We ran r2SCAN on monoclinic Co6Fe2Pd (C2/m) and found that its near-Fermi-level density of states (DOS, window half-width ≈ 0.2 eV) is 0.731 states/eV per atom, its spin polarization ratio near the Fermi energy is -64.19 % and its maximum site-projected spin moment is 3.007 μ_B.

We ran SCAN on monoclinic CrSe4Zr (P2/m) and found that its near-Fermi-level density of states (DOS, window half-width ≈ 0.2 eV) is 0.414 states/eV per atom, its spin polarization ratio near the Fermi energy is 46.04 % and its maximum site-projected spin moment is 2.921 μ_B.

When tetragonal Nb3Ru5Ti2 (P4/mmm) (sheared by +4.5% between the [001] and [110] axes) is calculated with LDA, the near-Fermi-level density of states (DOS, window half-width ≈ 0.2 eV) is 0.944 states/eV per atom.

We ran rev-vdW-DF2 on HgSnS (Cmcm) (at 0.5 GPa) and found that its near-Fermi-level density of states (DOS, window half-width ≈ 0.2 eV) is 0.092 states/eV per atom.

We ran LDA on tetragonal AgFePt2 (P4/mmm) and found that its near-Fermi-level density of states (DOS, window half-width ≈ 0.2 eV) is 0.707 states/eV per atom, its avg. Fermi velocity vF is 4.820 10⁵ m/s, its spin polarization ratio near the Fermi energy is -17.81 %, its maximum site-projected spin moment is 2.671 μ_B, its magneto-crystalline anisotropy energy per atom (positive values indicate an easy axis) is 1.237 meV/atom and its magnetocrystalline anisotropy constant K (K > 0 for an easy axis) is 14.03 MJ/m³.

We ran LDA on Ta3Co3Al2 (R32) and found that its near-Fermi-level density of states (DOS, window half-width ≈ 0.2 eV) is 0.760 states/eV per atom.

We ran PBEsol on Cu3AsS3Se (Cm) (-1.5% biaxial strain in the (010) plane) and found that its near-Fermi-level density of states (DOS, window half-width ≈ 0.2 eV) is 0.219 states/eV per atom, its strain energy per atom is 3.680 meV/atom and its mean in-plane stress (negative in compression) is -2.010 GPa.

We ran r2SCAN on CaAgAs (I41md) and found that its near-Fermi-level density of states (DOS, window half-width ≈ 0.2 eV) is 0.204 states/eV per atom, its VRH shear modulus G is 14.60 GPa, its VRH Young's modulus is 40.52 GPa, its energy relative to the P63mc phase is 103.6 meV/atom, its ν (Hill average) is 0.388 and its aggregate compressional wave velocity VP is 3.890 km s⁻¹.

When tetragonal CoGeLa (I41md) is calculated with r2SCAN+rVV10, the near-Fermi-level density of states (DOS, window half-width ≈ 0.2 eV) is 0.716 states/eV per atom.

We ran HSE06 on Ca3Ag2Ga (P4/mmm) and found that its near-Fermi-level density of states (DOS, window half-width ≈ 0.2 eV) is 0.568 states/eV per atom, its VRH shear modulus G is 19.59 GPa, its VRH Young's modulus is 49.65 GPa, its elastic modulus C13 is 28.60 GPa, its elastic modulus C44 is 26.79 GPa and its ν (Hill average) is 0.267.

When cubic AsTe (Fm-3m) (uniaxially strained by +0.5% along [001]) is calculated with OFR2, the near-Fermi-level density of states (DOS, window half-width ≈ 0.2 eV) is 0.502 states/eV per atom, the avg. Fermi velocity vF is 15.24 10⁵ m/s, the strain energy per atom is 0.222 meV/atom and the stress along the uniaxial loading direction (positive for tension) is 0.679 GPa.

When TiMoRu2 (P4/mmm) (+1.6% biaxial strain in the (100) plane) is calculated with WC (remark: doubtful: the average over energy may be far from the value at the Fermi level itself, and can even change the other way), the near-Fermi-level density of states (DOS, window half-width ≈ 0.2 eV) is 0.768 states/eV per atom.

When tetragonal B2In2PSb3 (P-4m2) is calculated with r2SCAN, the near-Fermi-level density of states (DOS, window half-width ≈ 0.2 eV) is 0.042 states/eV per atom, the VRH shear modulus G is 39.96 GPa, the VRH Young's modulus is 101.1 GPa, the elastic modulus C11 is 128.7 GPa, the elastic modulus C12 is 33.35 GPa and the elastic modulus C13 is 49.02 GPa.

We ran SCAN on tetragonal OSbTe (I4/mmm) and found that its near-Fermi-level density of states (DOS, window half-width ≈ 0.2 eV) is 0.169 states/eV per atom.

We ran PBEsol on cubic Mo (Im-3m) (uniaxially strained by +1.2% along [001]) and found that its near-Fermi-level density of states (DOS, window half-width ≈ 0.2 eV) is 0.620 states/eV per atom, its avg. Fermi velocity vF is 7.992 10⁵ m/s, its strain energy per atom is 2.898 meV/atom and its stress along the uniaxial loading direction (positive for tension) is 5.101 GPa.

We ran optPBE-vdW on tetragonal CCo2MgRu (P4/mmm) (+3% equibiaxial strain in (001)) and found that its near-Fermi-level density of states (DOS, window half-width ≈ 0.2 eV) is 0.968 states/eV per atom, its spin polarization ratio near the Fermi energy is -64.41 %, its maximum site-projected spin moment is 0.923 μ_B, its magneto-crystalline anisotropy energy per atom (positive values indicate an easy axis) is -0.057 meV/atom, its magnetocrystalline anisotropy constant K (K > 0 for an easy axis) is -0.770 MJ/m³ and its orbital part of the moment on the most strongly magnetic element is 0.024 μ_B.